We ran r2SCAN on interstitial O near the interface of SiO2 on the polar faces of GaN (0.2 Å into the GaN from interface 1, the Ga face, (0001), of GaN against SiO2, bonded to 4 Ga at charge +2, bonded to 3 Ga at charge -2, Fermi level at the VBM of GaN, against O2 molecules) (remark: one site in one model; not converged with the cell's size; its depth differs with its charge; not checked against measurements) and found that its formation energy for a defect charge of -1 is 1.48 eV and its formation energy for a defect charge of -2 is 3.59 eV.
We ran r2SCAN on O vacancy near the amorphous HfO2/amorphous Al2O3 interface (layer: amorphous Al2O3, distance from interface 1: 3.0 Å, bonded atoms: 3 Al, Fermi level: VBM of a-HfO2, reference: O2 molecules) (remark: one site in one model; not checked against measurements) and found that its formation energy for a defect charge of 0 is 6.58 eV.
When an atomic Ta adsorbate on the Si termination of TaSi2(10-12) after preadsorption of Cl to an areal density of 3.9 atoms/nm² (simulation cell of 1.53 nm² in the surface plane) is calculated with r2SCAN+rVV10//rev-vdW-DF2 (remark: the same calculation in rev-vdW-DF2 missed its lab check on clean surfaces; an adsorbed state may be short-lived), the formation energy with respect to Ta(s) is 1.24 eV and the adsorption energy relative to that on the clean surface (positive = destabilized) is 0.37 eV.
We ran HSE06 on the S-for-C substitution in the near-interface region of SiO2 on polar-oriented 4H-SiC (1.2 Å into the 4H-SiC from interface 1, the Si face, (0001), of 4H-SiC against SiO2, at a site bonded to 4 Si, Fermi level at the VBM of 4H-SiC, against orthorhombic S8 and graphite) (remark: one site in one model; not checked against measurements) and found that its formation energy for a defect charge of +2 is -1.53 eV, its formation energy for a defect charge of +1 is 1.03 eV and its formation energy for a defect charge of 0 is 3.58 eV.
We ran r2SCAN+rVV10//rev-vdW-DF2 on CHCCHCHC* on Al/Cu-terminated η2-CuAl(001), Miller indices in the b < c < a setting (remark: the same calculation in rev-vdW-DF2 missed its lab check) and found that its E_f (vs. CH4(g), H2(g)) is 7.61 eV.
When atomic silicon adsorbed on ruthenium (0001) with silicon preadsorbed at 12.6 atoms/nm² (simulation cell of 1.59 nm² in the surface plane) is calculated with RPBE//rev-vdW-DF2 (remark: the same calculation in rev-vdW-DF2 missed its lab check on clean surfaces; the layer has a lower arrangement that the search missed; the search may have missed a lower arrangement of the layer), the E_f (vs. SiH4(g), H2(g)) is -0.58 eV.
We ran HSE06 (relaxed in HSE06) on substitutional Cl on the O site in amorphous Ga-Zn-O (Ga:Zn = 1:1) (on a threefold O site with Ga (1.85, 1.89 Å) and Zn (1.97 Å) neighbors in the defect-free host, Fermi energy at the conduction band edge, with respect to ½Cl2 and ½O2) (remark: a learned potential made the glass; not checked against measurements; one site in one model; includes a lasting rearrangement of the glass) and found that its energy of formation for charge state -1 is 2.94 eV.
We ran r2SCAN+rVV10//rev-vdW-DF2 on CH3CH2CHC adsorbed on Si-terminated HfSi(210) (axes b < c < a) (remark: the same calculation in rev-vdW-DF2 missed its lab check) and found that its E_f (vs. CH4(g), H2(g)) is 3.51 eV.
We ran optB88-vdW//rev-vdW-DF2 on SiHI2 adsorbed on Si-terminated C54-TiSi2(111) precovered with 1.7 C6H6 per nm² (1.82 nm² cell) (remark: the same calculation in rev-vdW-DF2 missed its lab check on clean surfaces) and found that its ΔE_f (vs. HI(g), SiH4(g), H2(g)) is -2.83 eV.
When cyclo[CCCHCHCH] on the Al/Cu-terminated θ-CuAl2(101) surface is calculated with r2SCAN+rVV10//rev-vdW-DF2 (remark: the same calculation in rev-vdW-DF2 missed its lab check), the E_f (vs. CH4(g), H2(g)) is 6.92 eV.
When adsorbed B atom on Rh(100) is calculated with RPBE//rev-vdW-DF2 (remark: the same calculation in rev-vdW-DF2 missed its lab check), the E_f (vs. BH3(g), H2(g)) is -2.02 eV.
We ran HSE06+D3(BJ) on interstitial O near the interface of amorphous SiO2 on monolayer MoS2 (7.8 Å into the amorphous SiO2 from interface 2, bonded to 1 O + 1 Si at charge 0, bonded to 2 Si at charge -2, Fermi level at the VBM of monolayer MoS2, against O2 molecules) (remark: one site in one model; not checked against measurements) and found that its formation energy for a defect charge of 0 is 1.35 eV, its formation energy for a defect charge of -1 is 2.59 eV and its formation energy for a defect charge of -2 is 3.41 eV.